Simulation summary

r²SCAN + spin-orbit coupling run on BaGe2O5 (space group Cmce, No. 64) finished: magnitude of the valence-band spin splitting = 0.00 meV, valence-band spin-splitting constant = 0.00 eV Å, conduction-band spin splitting = 0.00 meV, coefficient α of the linear-in-k spin splitting in the conduction band = 0.00 eV Å
r2SCAN meta-GGA run on Mg6Ni16Si7 (space group Fm-3m) finished: abs. cross section per particle volume (small sphere in water, 400–700 nm) = 23 μm²/μm³, abs. cross section per particle volume (small sphere in water, 700–1350 nm) = 4.4 μm²/μm³